DFT results

crystal & symmetry & case & theory & elastic strain energy [meV per atom] & applied uniaxial stress (σ > 0 for tension) [GPa] \\
\hline
GeSi7 & Pmm2 & +3% uniaxial strain along [001] & GAM & 7.168 & 4.081 \\